Simulation summary

Ti3Cu4 in I4/mmm, Cd substituting for Ti (10-fold site), 1 in 15 by BEEF-vdW (remark: doubtful: it includes the strain energy of another functional's geometry) -> substitutional energy 0.76 eV
NiCuZnAl in P4mm, tin substituting for aluminum, 1 of 8 replaced by r2SCAN+SOC (remark: doubtful: it includes the strain energy of another functional's geometry) -> substitutional energy 1.62 eV